At the DFT-r2SCAN level, Nb on Si's site in zinc-blende SiGe in F-43m (an ordered alloy, in its lowest form at each charge) (remark: not checked against measurements) shows a relaxation volume (charge -1, Fermi level at the valence band top) of 11.2 Å³, a relaxation volume (charge -1, Fermi level at the conduction band bottom) of 14.0 Å³, a slope of the formation energy with tensile biaxial strain in the (001) plane (charge -1, Fermi level at the valence band top) of -77 meV/% and a slope of the formation energy with tensile strain under uniaxial stress along [110] (charge -1, Fermi level at the valence band top) of -37 meV/%.

According to HSE06 ΔSCF, a Si atom (bonded to 1 P at 2.29 Å and 3 Si at 2.32 to 2.34 Å; bonded to the added P; 2.3 Å into the Si from the interface) at a Si dangling bond (backed by three Si, a model of the Pb1 centre) with P in place of the Si (charge 0; 0.9 Å into the Si from the interface) in a stack of Si4O5N2 on Si(001) (remark: atoms' shifts narrowly missed their lab check; one small model of the interface; the frozen core made Si's shifts 12% too large in test molecules) has a core-level Si 2p binding-energy shift (relative to the same atom without the defect) of 0.42 eV.

At the r²SCAN on HSE06 geometries level, Rh on Hf's site in HfZrO4 in Pc (polar orthorhombic phase, Hf and Zr in alternate (001) planes, charge -2, spin 1/2, about C1 symmetry, nucleus: O with 2 Zr at 2.05 to 2.17 Å and 1 Hf at 2.09 Å, 2.64 Å from the atom with the most spin) shows a net spin on the atom (in its Voronoi cell) of 0.034 electrons.

At the binary-encounter-Bethe (BEB) theory on G0W0 levels//ωB97X-D3(BJ) level, gaseous SiH2(AsH3) (name: (arsine)dihydridosilicon) (remark: not checked against measurements) shows an electron energy at the peak of the ionization cross section of 53 eV.